DFT results

a-Ga-Zn-O (cation ratio Ga:Zn = 1:2), O atom (neighbours Ga at 1.87 Å (which has 4 O), Zn at 1.96 Å (4 O), Zn at 2.03 Å (4 O), Zn at 2.12 Å (4 O); 2.69 Å from the defect) at an O vacancy (charge +2; the missing O was bonded to 1 Ga and 2 Zn; nearest metals Zn at 2.3 Å, Zn at 2.6 Å, Ga at 2.9 Å, Zn at 3.1 Å and Zn at 3.1 Å) / r²SCAN with half a core hole (remark: such values missed their lab check; a learned potential made the glass) / shift of the onset of the O K-edge absorption (relative to the same atom without the defect): 0.23 eV / shift of the centroid of the O K-edge absorption (relative to the same atom without the defect): 0.02 eV
amorphous In-Zn oxide (In:Zn = 5:1), O atom (neighbours Zn at 1.99 Å (which has 4 O), In at 2.10 Å (5 O), In at 2.20 Å (5 O), In at 2.38 Å (5 O); 3.97 Å from the defect) at an O vacancy (charge +2; the missing O was bonded to 4 In; nearest metals In at 2.2 Å, In at 2.2 Å, In at 2.4 Å, In at 2.4 Å and In at 3.0 Å) / r²SCAN with a full core hole (remark: such values missed their lab check; a learned potential made the glass) / shift of the onset of the O K-edge absorption (relative to the same atom without the defect): -0.03 eV / shift of the centroid of the O K-edge absorption (relative to the same atom without the defect): -0.04 eV
amorphous oxide with a metal composition of In:Ga:Zn = 1:4:1, O atom (of a hydroxyl; neighbours Ga at 1.87 Å (which has 5 O), Ga at 1.98 Å (5 O); H at 0.964 Å; 0.96 Å from the defect) at interstitial H (charge +1; as a hydroxyl; nearest metals Ga at 2.5 Å, Ga at 2.5 Å, Ga at 2.8 Å, Ga at 2.8 Å and In at 3.0 Å) / r²SCAN with a full core hole (remark: such values missed their lab check; a learned potential made the glass) / shift of the onset of the O K-edge absorption (relative to the same atom without the defect): 1.82 eV / shift of the centroid of the O K-edge absorption (relative to the same atom without the defect): 0.81 eV
amorphous oxide with a metal composition of In:Ga:Zn = 3:1:2, O atom (of those within 4 Å) whose 1s level changes most at an O vacancy (charge +2) / r²SCAN with half a core hole (remark: such values missed their lab check; a learned potential made the glass; some sites aren't minima in HSE06; some sites include a lasting rearrangement of the glass) / shift of the onset of the O K-edge absorption (relative to the same atom without the defect, highest of 29 sites): 0.65 eV / scatter (1σ) of the shift of the onset of the O K-edge absorption (over 29 sites): 0.47 eV / shift of the onset of the O K-edge absorption (relative to the same atom without the defect, mean over the 6 sites where it's bonded to 2 In, 1 Ga and 1 Zn): -0.13 eV / shift of the onset of the O K-edge absorption (relative to the same atom without the defect, mean over the 5 sites where it's bonded to 2 In and 2 Zn): -0.14 eV / shift of the onset of the O K-edge absorption (relative to the same atom without the defect, mean over the 3 sites where it's bonded to 3 In): -0.29 eV / shift of the onset of the O K-edge absorption (relative to the same atom without the defect, mean over the 3 sites where it's bonded to 1 In, 1 Ga and 1 Zn): -0.48 eV
amorphous oxide with a metal composition of In:Ga:Zn = 2:3:1, O atom (neighbours Ga at 1.94 Å (which has 4 O), Ga at 2.00 Å (4 O), In at 2.16 Å (6 O), In at 2.52 Å (6 O); 1.98 Å from the defect) at an O vacancy (charge 0; the missing O was bonded to 1 In and 2 Ga; nearest metals In at 1.6 Å, Ga at 1.8 Å, Ga at 2.1 Å, In at 2.9 Å and In at 3.6 Å) / LAK with a full core hole on r²SCAN geometries (remark: such values missed their lab check; a learned potential made the glass) / shift of the onset of the O K-edge absorption (relative to the same atom without the defect): 0.02 eV / shift of the centroid of the O K-edge absorption (relative to the same atom without the defect): 0.07 eV
amorphous In-Ga-Zn oxide (In:Ga:Zn = 1:3:6), O atom (neighbours Zn at 1.92 Å (which has 4 O), Zn at 1.92 Å (4 O), Zn at 1.96 Å (4 O), In at 2.15 Å (6 O); 2.64 Å from the defect) at an O vacancy (charge +2; the missing O was bonded to 1 Ga and 2 Zn; nearest metals Zn at 2.3 Å, Zn at 2.4 Å, Ga at 2.5 Å, Zn at 2.9 Å and Ga at 3.0 Å) / r²SCAN with a full core hole (remark: such values missed their lab check; a learned potential made the glass) / shift of the onset of the O K-edge absorption (relative to the same atom without the defect): -0.21 eV / shift of the centroid of the O K-edge absorption (relative to the same atom without the defect): -0.02 eV
a-Ga-Zn-O (cation ratio Ga:Zn = 5:1), O atom (of a hydroxyl; neighbours Ga at 2.03 Å (which has 4 O), Ga at 2.10 Å (5 O), Zn at 2.36 Å (5 O); H at 0.981 Å; 0.98 Å from the defect) at interstitial H (charge +1; as a hydroxyl; nearest metals Ga at 2.4 Å, Ga at 2.4 Å, Ga at 2.5 Å, Ga at 2.9 Å and Zn at 3.1 Å) / r²SCAN with half a core hole (remark: such values missed their lab check; a learned potential made the glass) / shift of the onset of the O K-edge absorption (relative to the same atom without the defect): 1.67 eV / shift of the centroid of the O K-edge absorption (relative to the same atom without the defect): 1.06 eV
amorphous oxide with a metal composition of In:Ga:Zn = 1:1:2, O atom (neighbours Ga at 1.91 Å (which has 4 O), Zn at 1.94 Å (4 O), Zn at 1.99 Å (3 O), Zn at 2.13 Å (4 O); 2.28 Å from the defect) at an O vacancy (charge +2; the missing O was bonded to 1 Ga and 3 Zn; nearest metals Zn at 2.2 Å, Zn at 2.3 Å, Zn at 2.3 Å, Ga at 2.7 Å and Zn at 3.2 Å) / LAK with a full core hole on r²SCAN geometries (remark: such values missed their lab check; a learned potential made the glass) / shift of the onset of the O K-edge absorption (relative to the same atom without the defect): -0.14 eV / shift of the centroid of the O K-edge absorption (relative to the same atom without the defect): -0.31 eV
amorphous form of In2O3, O atom (neighbours In at 2.11 Å (which has 5 O), In at 2.19 Å (6 O), In at 2.31 Å (6 O), In at 2.34 Å (6 O), In at 2.62 Å (6 O); 2.44 Å from the defect) at an O vacancy (charge +2; the missing O was bonded to 3 In; nearest metals In at 2.2 Å, In at 2.3 Å, In at 2.4 Å, In at 3.1 Å and In at 3.2 Å) / r²SCAN with half a core hole (remark: such values missed their lab check; a learned potential made the glass) / shift of the onset of the O K-edge absorption (relative to the same atom without the defect): -0.01 eV / shift of the centroid of the O K-edge absorption (relative to the same atom without the defect): -0.28 eV
amorphous oxide with a metal composition of In:Ga:Zn = 2:1:2, O atom (of a hydroxyl; neighbours In at 2.10 Å (which has 5 O), In at 2.20 Å (6 O); H at 1.008 Å; 1.01 Å from the defect) at interstitial H (charge +1; as a hydroxyl; nearest metals Zn at 2.5 Å, In at 2.6 Å, In at 2.7 Å, Zn at 2.9 Å and In at 3.1 Å) / r²SCAN with a full core hole (remark: such values missed their lab check; a learned potential made the glass) / shift of the onset of the O K-edge absorption (relative to the same atom without the defect): 1.40 eV / shift of the centroid of the O K-edge absorption (relative to the same atom without the defect): 1.18 eV
a-In-Zn-O (cation ratio In:Zn = 2:1), O atom (neighbours Zn at 1.92 Å (which has 3 O), In at 2.06 Å (6 O), In at 2.09 Å (4 O); 2.63 Å from the defect) at an O vacancy (charge +2; the missing O was bonded to 3 In; nearest metals In at 2.4 Å, In at 2.5 Å, Zn at 2.8 Å, In at 3.2 Å and In at 3.4 Å) / LAK with a full core hole on r²SCAN geometries (remark: such values missed their lab check; a learned potential made the glass) / shift of the onset of the O K-edge absorption (relative to the same atom without the defect): -0.01 eV / shift of the centroid of the O K-edge absorption (relative to the same atom without the defect): -0.22 eV
a-In-Ga-O (cation ratio In:Ga = 2:1), O atom (of a hydroxyl; neighbours Ga at 2.04 Å (which has 6 O), In at 2.32 Å (5 O), In at 2.39 Å (6 O); H at 0.971 Å; 0.97 Å from the defect) at interstitial H (charge +1; as a hydroxyl; nearest metals Ga at 2.4 Å, In at 2.6 Å, Ga at 2.9 Å, In at 2.9 Å and In at 3.1 Å) / r²SCAN with a full core hole (remark: such values missed their lab check; a learned potential made the glass) / shift of the onset of the O K-edge absorption (relative to the same atom without the defect): 2.13 eV / shift of the centroid of the O K-edge absorption (relative to the same atom without the defect): 0.70 eV